According to PBEsol on HSE06 geometries, the Hf–Ge complex (HfY–GeY) in cubic yttrium sesquioxide (charge -1, spin 1/2, on the Y site with 6 O at a mean 2.28 Å and the Y site with 6 O at a mean 2.28 Å, about C1 symmetry, nucleus: Y with 6 O at 2.20 to 2.35 Å, 3.42 Å from the atom with the most spin) (remark: the isotropic part lacks core polarization) has an isotropic ⁸⁹Y hyperfine coupling a of -9.93 MHz and an axial ⁸⁹Y hyperfine coupling b (A∥ = a + 2b) of -1.68 MHz.